Simulation summary

* OH-terminated amorphous HfO2 (6.7 OH nm⁻²), reaction O-H* + HfCl4 → O-HfCl3* + HCl at a full inhibitor layer of pinacolborane (bound by HBpin + H* → BC6H12O2* + H2; 3.3 per nm²), 1.19 nm² cell: r²SCAN+rVV10 (remark: not checked against measurements; includes a rearrangement of the surface; one patch of a glass that a learned potential made; other bonds change too; the separated products may be too high) net reaction energy with reactants and products at infinite separation -0.60 eV